Relaxed structures from a DFT study of SiH2Cl2 adsorbed on fluorinated MgO(111), with 13.1 bridging F per nm²

They can include metastable forms and reference structures, such as a clean host or a free molecule. Learned potentials proposed many of the starting structures, and made any amorphous part.

A slab (Cl2F24H2Mg36O24Si), relaxed in r2SCAN+rVV10 with the first 24 atoms held:
89
Lattice="10.2758 0 0 -5.1379 8.8991 0 0 0 28" pbc="T T F"
F 3.424 0.003 5
F 8.561 0.003 5
F 0.855 1.486 5
F 5.992 1.486 5
F -1.715 2.969 5
F 3.424 2.969 5
F 0.855 4.452 5
F 5.992 4.452 5
F -1.714 5.936 5
F 3.424 5.936 5
F -4.283 7.419 5
F 0.855 7.419 5
Mg -0.002 0.003 5.961
Mg 5.136 0.003 5.961
Mg 2.567 1.486 5.961
Mg 7.705 1.486 5.961
Mg -0.002 2.969 5.961
Mg 5.136 2.969 5.961
Mg -2.571 4.452 5.961
Mg 2.567 4.452 5.961
Mg -0.002 5.936 5.961
Mg 5.136 5.936 5.961
Mg -2.571 7.419 5.961
Mg 2.567 7.419 5.961
O 1.711 0.003 7.176
O 6.848 0.003 7.178
O -0.859 1.486 7.176
O 4.28 1.486 7.178
O 1.711 2.969 7.177
O 6.849 2.969 7.177
O -0.859 4.452 7.176
O 4.28 4.452 7.177
O -3.427 5.935 7.176
O 1.71 5.936 7.176
O -0.858 7.419 7.177
O 4.28 7.419 7.177
Mg 3.424 0.003 8.39
Mg 8.561 0.002 8.389
Mg 0.855 1.485 8.387
Mg 5.992 1.485 8.389
Mg -1.714 2.969 8.386
Mg 3.424 2.969 8.389
Mg 0.854 4.453 8.387
Mg 5.992 4.452 8.386
Mg -1.714 5.936 8.388
Mg 3.423 5.935 8.387
Mg -4.283 7.419 8.387
Mg 0.855 7.419 8.39
O 0 0.003 9.598
O 5.137 0.004 9.604
O 2.567 1.486 9.6
O 7.705 1.486 9.6
O -0.003 2.969 9.599
O 5.137 2.969 9.601
O -2.571 4.452 9.599
O 2.566 4.454 9.597
O -0.003 5.935 9.599
O 5.137 5.935 9.599
O -2.571 7.418 9.599
O 2.567 7.418 9.6
Mg 1.71 0.003 10.816
Mg 6.85 0.001 10.822
Mg -0.857 1.486 10.814
Mg 4.277 1.486 10.822
Mg 1.709 2.97 10.813
Mg 6.85 2.971 10.808
Mg -0.858 4.452 10.814
Mg 4.28 4.453 10.814
Mg -3.427 5.935 10.814
Mg 1.712 5.934 10.816
Mg -0.858 7.418 10.818
Mg 4.281 7.417 10.813
F 3.42 0 11.775
F 8.569 0.002 11.767
F 0.854 1.487 11.776
F 5.995 1.491 11.779
F 3.419 2.976 11.767
F 8.56 2.969 11.778
F 0.853 4.452 11.776
F 5.993 4.451 11.778
F -1.716 5.933 11.777
F 3.425 5.936 11.776
F -4.283 7.417 11.776
F 0.854 7.415 11.775
H 6.827 2.925 14.124
Cl 7.134 0.122 14.706
Cl 4.242 1.797 14.706
Si 6.25 1.931 15.045
H 6.458 2.29 16.458

A slab (Cl2F24H2Mg36O24Si), relaxed in r2SCAN+rVV10 with the first 24 atoms held:
89
Lattice="10.2758 0 0 -5.1379 8.8991 0 0 0 28" pbc="T T F"
F 3.424 0.003 5
F 8.561 0.003 5
F 0.855 1.486 5
F 5.992 1.486 5
F -1.715 2.969 5
F 3.424 2.969 5
F 0.855 4.452 5
F 5.992 4.452 5
F -1.714 5.936 5
F 3.424 5.936 5
F -4.283 7.419 5
F 0.855 7.419 5
Mg -0.002 0.003 5.961
Mg 5.136 0.003 5.961
Mg 2.567 1.486 5.961
Mg 7.705 1.486 5.961
Mg -0.002 2.969 5.961
Mg 5.136 2.969 5.961
Mg -2.571 4.452 5.961
Mg 2.567 4.452 5.961
Mg -0.002 5.936 5.961
Mg 5.136 5.936 5.961
Mg -2.571 7.419 5.961
Mg 2.567 7.419 5.961
O 1.711 0.003 7.177
O 6.848 0.003 7.176
O -0.858 1.486 7.176
O 4.28 1.486 7.177
O 1.711 2.969 7.177
O 6.849 2.969 7.176
O -0.858 4.452 7.176
O 4.279 4.452 7.177
O -3.427 5.935 7.176
O 1.711 5.935 7.177
O -0.858 7.419 7.177
O 4.28 7.419 7.177
Mg 3.423 0.003 8.389
Mg 8.561 0.003 8.387
Mg 0.855 1.486 8.388
Mg 5.991 1.486 8.388
Mg -1.714 2.969 8.386
Mg 3.424 2.969 8.39
Mg 0.855 4.452 8.388
Mg 5.991 4.452 8.387
Mg -1.714 5.935 8.387
Mg 3.423 5.935 8.389
Mg -4.283 7.418 8.388
Mg 0.855 7.419 8.388
O -0.002 0.003 9.6
O 5.136 0.003 9.601
O 2.567 1.486 9.601
O 7.706 1.486 9.598
O -0.002 2.969 9.6
O 5.136 2.969 9.6
O -2.57 4.452 9.598
O 2.567 4.453 9.601
O -0.002 5.935 9.6
O 5.136 5.935 9.601
O -2.571 7.417 9.598
O 2.567 7.42 9.598
Mg 1.709 0.002 10.815
Mg 6.849 0.002 10.814
Mg -0.858 1.486 10.814
Mg 4.279 1.484 10.821
Mg 1.711 2.969 10.818
Mg 6.851 2.969 10.804
Mg -0.858 4.452 10.814
Mg 4.28 4.455 10.821
Mg -3.427 5.936 10.814
Mg 1.709 5.936 10.815
Mg -0.858 7.417 10.815
Mg 4.28 7.42 10.815
F 8.561 0.004 11.777
F 0.853 1.485 11.777
F 5.999 1.49 11.773
F 3.425 2.969 11.773
F 8.559 2.969 11.777
F 5.999 4.448 11.772
F 0.853 4.453 11.777
F -1.715 5.933 11.777
F 3.42 5.942 11.771
F 0.854 7.419 11.776
F 5.992 7.418 11.776
F -1.718 8.895 11.771
H 6.606 2.959 14.198
Cl 4.302 1.301 14.663
Cl 4.324 4.645 14.668
Si 5.415 2.965 15.064
H 5.757 2.961 16.496

A slab (Cl2F24H2Mg36O24Si), relaxed in r2SCAN+rVV10 with the first 24 atoms held:
89
Lattice="10.2758 0 0 -5.1379 8.8991 0 0 0 28" pbc="T T F"
F 3.424 0.003 5
F 8.561 0.003 5
F 0.855 1.486 5
F 5.992 1.486 5
F -1.715 2.969 5
F 3.424 2.969 5
F 0.855 4.452 5
F 5.992 4.452 5
F -1.714 5.936 5
F 3.424 5.936 5
F -4.283 7.419 5
F 0.855 7.419 5
Mg -0.002 0.003 5.961
Mg 5.136 0.003 5.961
Mg 2.567 1.486 5.961
Mg 7.705 1.486 5.961
Mg -0.002 2.969 5.961
Mg 5.136 2.969 5.961
Mg -2.571 4.452 5.961
Mg 2.567 4.452 5.961
Mg -0.002 5.936 5.961
Mg 5.136 5.936 5.961
Mg -2.571 7.419 5.961
Mg 2.567 7.419 5.961
O 1.711 0.003 7.177
O 6.848 0.003 7.177
O -0.858 1.486 7.177
O 4.279 1.486 7.177
O 1.711 2.969 7.177
O 6.849 2.969 7.176
O -0.858 4.452 7.177
O 4.279 4.452 7.176
O -3.427 5.936 7.176
O 1.711 5.935 7.176
O -0.858 7.419 7.177
O 4.28 7.419 7.176
Mg 3.424 0.003 8.387
Mg 8.561 0.004 8.389
Mg 0.854 1.487 8.389
Mg 5.992 1.486 8.388
Mg -1.714 2.969 8.39
Mg 3.423 2.969 8.389
Mg 0.855 4.452 8.39
Mg 5.993 4.452 8.386
Mg -1.714 5.935 8.387
Mg 3.422 5.935 8.387
Mg -4.284 7.419 8.386
Mg 0.855 7.418 8.389
O -0.002 0.003 9.6
O 5.135 0.003 9.601
O 2.567 1.485 9.601
O 7.705 1.485 9.6
O -0.001 2.968 9.603
O 5.137 2.969 9.597
O -2.571 4.454 9.597
O 2.567 4.453 9.599
O -0.002 5.936 9.6
O 5.136 5.936 9.598
O -2.571 7.419 9.599
O 2.566 7.418 9.599
Mg 1.712 0.001 10.808
Mg 6.848 0.002 10.816
Mg 4.28 1.485 10.817
Mg 9.415 1.487 10.822
Mg 1.712 2.97 10.822
Mg 6.846 2.97 10.813
Mg -0.858 4.454 10.817
Mg 4.281 4.455 10.811
Mg -3.426 5.934 10.812
Mg 1.711 5.935 10.817
Mg -0.858 7.419 10.816
Mg 4.279 7.418 10.811
F 3.42 0.002 11.779
F 0.856 1.479 11.779
F 5.993 1.486 11.777
F 3.432 2.974 11.766
F 8.555 2.975 11.769
F 0.854 4.453 11.778
F 5.992 4.454 11.775
F -1.716 5.937 11.777
F 3.425 5.936 11.776
F -4.283 7.417 11.775
F 0.854 7.419 11.777
F 3.423 8.896 11.773
H -3.959 8.715 14.15
Cl 9.298 1.644 14.678
Cl 2.275 2.415 14.718
Si 0.901 0.944 15.055
H 0.975 0.558 16.474

A slab (Cl2F24H2Mg36O24Si), relaxed in r2SCAN+rVV10 with the first 24 atoms held:
89
Lattice="10.2758 0 0 -5.1379 8.8991 0 0 0 28" pbc="T T F"
F 3.424 0.003 5
F 8.561 0.003 5
F 0.855 1.486 5
F 5.992 1.486 5
F -1.715 2.969 5
F 3.424 2.969 5
F 0.855 4.452 5
F 5.992 4.452 5
F -1.714 5.936 5
F 3.424 5.936 5
F -4.283 7.419 5
F 0.855 7.419 5
Mg -0.002 0.003 5.961
Mg 5.136 0.003 5.961
Mg 2.567 1.486 5.961
Mg 7.705 1.486 5.961
Mg -0.002 2.969 5.961
Mg 5.136 2.969 5.961
Mg -2.571 4.452 5.961
Mg 2.567 4.452 5.961
Mg -0.002 5.936 5.961
Mg 5.136 5.936 5.961
Mg -2.571 7.419 5.961
Mg 2.567 7.419 5.961
O 1.711 0.003 7.177
O 6.849 0.003 7.176
O -0.858 1.486 7.177
O 4.279 1.486 7.177
O 1.711 2.969 7.177
O 6.849 2.969 7.177
O -0.859 4.452 7.177
O 4.28 4.452 7.177
O -3.427 5.935 7.177
O 1.711 5.935 7.176
O -0.859 7.419 7.176
O 4.28 7.419 7.177
Mg 3.423 0.003 8.389
Mg 8.562 0.004 8.387
Mg 0.854 1.486 8.389
Mg 5.992 1.486 8.389
Mg 3.423 2.968 8.388
Mg 8.561 2.969 8.39
Mg 0.854 4.452 8.387
Mg 5.993 4.452 8.389
Mg -1.715 5.935 8.389
Mg 3.423 5.936 8.386
Mg -4.283 7.418 8.389
Mg 0.854 7.419 8.386
O -0.002 0.003 9.6
O 5.136 0.002 9.598
O 2.567 1.486 9.601
O 7.706 1.486 9.6
O -0.002 2.969 9.601
O 5.136 2.969 9.601
O 2.566 4.452 9.598
O 7.704 4.452 9.603
O -0.001 5.935 9.597
O 5.136 5.936 9.6
O -2.572 7.419 9.601
O 2.567 7.418 9.597
Mg 1.711 0.002 10.818
Mg 6.85 0 10.812
Mg 4.279 1.486 10.819
Mg 9.417 1.486 10.818
Mg 1.71 2.969 10.816
Mg 6.848 2.968 10.822
Mg -0.857 4.451 10.816
Mg 4.277 4.452 10.808
Mg -3.425 5.937 10.822
Mg 1.709 5.935 10.811
Mg -0.856 7.421 10.813
Mg 4.28 7.419 10.811
F 3.424 0.002 11.777
F 8.561 0 11.776
F 0.854 1.486 11.777
F 5.994 1.477 11.768
F -1.714 2.969 11.778
F 3.422 2.974 11.777
F 0.856 4.453 11.777
F 5.984 4.455 11.778
F -1.705 5.939 11.768
F 3.421 5.936 11.773
F 0.856 7.418 11.775
F 5.988 7.419 11.778
H 4.386 5.34 14.147
Cl 5.547 2.771 14.708
Cl -3.087 5.687 14.686
Si 5.399 4.777 15.055
H 5.062 4.979 16.474
